* TiAl in P4/mmm, Br trapped at a vacancy of Ti, Br next to 4 Ti and 8 Al: r2SCAN (remark: not checked against measurements; run without spin, though r2SCAN would give the crystal moments) binding energy of interstitial bromine to the vacancy excluding ZPE (positive for attraction) 3.69 eV, E<sub>bind</sub>(Br_i–vacancy) incl. ZPE (attraction positive) 3.71 eV